First-principles data

monoclinic HfO₂, uniaxially strained by -3% along [001], zero transverse strain / PET-MAD-S 1.6 (machine-learned potential) / strain energy Es 8.926 meV per atom / uniaxial stress (+ tensile, − compressive) -7.521 GPa
hexagonal WMo₃S₈ in P6̄m2, -0.8% (0001) biaxial strain / TPSS (remark: doubtful: it includes the strain energy of another functional's geometry) / strain energy Es -4.085 meV per atom
tetragonal SrMnSbF in P4/nmm, +3% [001] uniaxial strain / PET-OMat-S (machine-learned potential) / strain energy Es -165.4 meV per atom / uniaxial stress (+ tensile, − compressive) 3.872 GPa
orthorhombic WMo₃ in Cmmm, -1.5% [010] uniaxial strain / GGA-PBEsol (remark: doubtful) / strain energy Es 3.298 meV per atom
tetragonal GeSc₂Se₂Te₂ in I4̄m2, +1.6% (001) biaxial strain / DFT-LDA / strain energy Es 6.626 meV per atom / mean in-plane stress (negative in compression) 2.548 GPa
monoclinic InGa₃As₄ in Cm, -0.8% (100) biaxial strain / GGA-PBE / strain energy Es 1.463 meV per atom / mean in-plane stress (negative in compression) -1.107 GPa
monoclinic Ag₃AuIn₄N₄I₄ in C2, uniaxially strained by +2.4% along [010], zero transverse strain / GGA-PBEsol / strain energy Es 2.965 meV per atom / uniaxial stress (+ tensile, − compressive) 1.589 GPa
orthorhombic PdSn₄ in Ccce, -1.5% [001] uniaxial strain / SevenNet-l3i5 (machine-learned potential) / strain energy Es 0.603 meV per atom / uniaxial stress (+ tensile, − compressive) -0.521 GPa
hexagonal LaH₂F in P6/mmm, -1% [112̄0] uniaxial strain / r²SCAN / strain energy Es 0.560 meV per atom / uniaxial stress (+ tensile, − compressive) -1.021 GPa
tetragonal SrPbGe₂O₆ in P4/mmm, +1.5% [001] uniaxial strain / SevenNet-0 (machine-learned potential) / strain energy Es 1.397 meV per atom / uniaxial stress (+ tensile, − compressive) 2.526 GPa
rhombohedral TiVO₃ in R3̄, +2% (0001) biaxial strain / SevenNet-0 (machine-learned potential) (remark: not the ground state) / strain energy Es 5.589 meV per atom / mean in-plane stress (negative in compression) 4.211 GPa
MoWO6 in P4mm, +1.5% uniaxial strain along [100] / PET-MAD-S 1.6 (machine-learned potential) / strain energy Es 1.991 meV per atom / uniaxial stress (+ tensile, − compressive) 3.050 GPa
rhombohedral Li₄AgF₅ in R3̄m, +2% (0001) biaxial strain / PET-MAD-S 1.6 (machine-learned potential) / strain energy Es 3.488 meV per atom / mean in-plane stress (negative in compression) 2.924 GPa
RbAu5 in P6/mmm, +1.8% shear strain between [1-100] and [11-20] / PET-OMAD-S (machine-learned potential) / strain energy Es 0.641 meV per atom / shear component of the stress tensor 0.531 GPa
lonsdaleite (C) in P63/mmc, -4.5% biaxial strain in the (10-10) plane / RPBE / strain energy Es 104.4 meV per atom / mean in-plane stress (negative in compression) -67.01 GPa
hexagonal HfZr₃N₄ in P6̄m2, -2.25% biaxial (0001) strain at constant perpendicular cell length / PET-OMat-S (machine-learned potential) / strain energy Es 23.40 meV per atom / mean in-plane stress (negative in compression) -14.48 GPa
orthorhombic Fe₁₄CoNi in Cmmm, -1% (001) biaxial strain / SevenNet-0 (machine-learned potential) / strain energy Es 2.301 meV per atom / mean in-plane stress (negative in compression) -3.189 GPa
rhombohedral GaAlP₂ in R3m, -0.75% (112̄0) biaxial strain / PET-MAD-S 1.6 (machine-learned potential) / strain energy Es 1.150 meV per atom / mean in-plane stress (negative in compression) -1.264 GPa
cubic SrF₂, -2.25% (001) biaxial strain / PET-OMat-S+D3(BJ) (machine-learned potential) / strain energy Es 7.031 meV per atom / mean in-plane stress (negative in compression) -3.124 GPa
4H-SiC, +1.6% (112̄0) biaxial strain / PET-OMAD-S (machine-learned potential) / strain energy Es 8.445 meV per atom / mean in-plane stress (negative in compression) 7.999 GPa
B₂PN, 2D sheet, both in-plane lattice constants changed by +3% / GFN1-xTB (tight binding) / strain energy Es 47.05 meV per atom / mean in-plane 2D stress (positive = tensile) 6.454 N/m
layered LiTiO₂, -1.6% [11̄00] uniaxial strain / PET-MAD-S 1.6 (machine-learned potential) / strain energy Es 1.572 meV per atom / uniaxial stress (+ tensile, − compressive) -3.632 GPa
sigma-Ni₂P₂O₇ in P2₁/c, +1% (001) biaxial strain / PET-OMat-S (machine-learned potential) (remark: not the ground state) / strain energy Es 1.248 meV per atom / mean in-plane stress (negative in compression) 1.823 GPa
orthorhombic MgCdZn₂O₄ in Amm2, -1% [100] uniaxial strain / MACE-MPA-0 (machine-learned potential) / strain energy Es 0.434 meV per atom / uniaxial stress (+ tensile, − compressive) -0.988 GPa
WTiO4 in P21/c, +1% uniaxial strain along [100] / PET-OMat-S (machine-learned potential) / strain energy Es 0.435 meV per atom / uniaxial stress (+ tensile, − compressive) 1.444 GPa
trigonal AlInGa₂O₆ in P3̄m1, +1.5% (101̄0) biaxial strain / r²SCAN (remark: doubtful: it includes the strain energy of another functional's geometry) / strain energy Es 8.252 meV per atom
monoclinic PtSSe in C2/m, uniaxially strained by -1.5% along [001], zero transverse strain / PBE+D3(BJ) / strain energy Es 2.754 meV per atom / uniaxial stress (+ tensile, − compressive) -3.118 GPa
orthorhombic YAgSTe in Pmm2, -1% (001) biaxial strain / PET-OMat-S+D3(BJ) (machine-learned potential) / strain energy Es 1.351 meV per atom / mean in-plane stress (negative in compression) -0.879 GPa
PtNi3Al4 in Cmmm, +1.5% shear strain between [001] and [010] / MACE-MPA-0 (machine-learned potential) / strain energy Es 0.910 meV per atom / shear component of the stress tensor 1.529 GPa
monoclinic Ni₄GeSi₃ in Pm, uniaxially strained by +1.5% along [100], zero transverse strain / GFN1-xTB (tight binding) (remark: doubtful: it relaxed to a cell whose proportions differ from the given one's by over 8%) / strain energy Es 1.612 meV per atom / uniaxial stress (+ tensile, − compressive) 2.107 GPa
tetragonal Ba₄Hf₂ZrTiO₁₂ in I4mm, uniaxially strained by -1.5% along [100], zero transverse strain / PET-OMAD-S (machine-learned potential) (remark: doubtful) / strain energy Es 3.219 meV per atom / uniaxial stress (+ tensile, − compressive) -5.054 GPa
tetragonal Hf₄NbN₅ in I4/mmm, -1.2% (100) biaxial strain / PET-OMat-S (machine-learned potential) / strain energy Es 4.763 meV per atom / mean in-plane stress (negative in compression) -5.567 GPa